{"compound": "zinc-blende ZnS", "space_group": "F-43m", "system": "Ru_Zn center", "method": "DFT-r2SCAN", "remark": "this charge state isn't settled", "Bader charge of the Ru atom (defect charge 0) [e]": 0.66}
{"compound": "Dy2O3", "space_group": "Ia-3", "system": "interstitial Ru", "method": "DFT-r2SCAN", "Bader charge of the Ru atom (defect charge +5) [e]": 1.91, "Bader charge of the Ru atom (defect charge +4) [e]": 1.60, "Bader charge of the Ru atom (defect charge +3) [e]": 1.28, "Bader charge of the Ru atom (defect charge +2) [e]": 0.89, "Bader charge of the Ru atom (defect charge +1) [e]": 0.51, "Bader charge of the Ru atom (defect charge 0) [e]": 0.12}
{"compound": "Ge4SeS3", "space_group": "P-1", "system": "Ru on Ge's site, an ordered alloy, on the 2i site with 3 S neighbours at a mean 2.44 Å", "method": "r2SCAN+rVV10", "remark": "this charge state isn't settled", "Bader charge of the Ru atom (defect charge -2) [e]": 0.20}
{"compound": "rutile germanium dioxide", "space_group": "P42/mnm", "system": "Ru_Ge center", "method": "DFT-r2SCAN", "Bader charge of the Ru atom (defect charge +2) [e]": 2.23, "Bader charge of the Ru atom (defect charge 0) [e]": 1.95, "Bader charge of the Ru atom (defect charge -1) [e]": 1.63}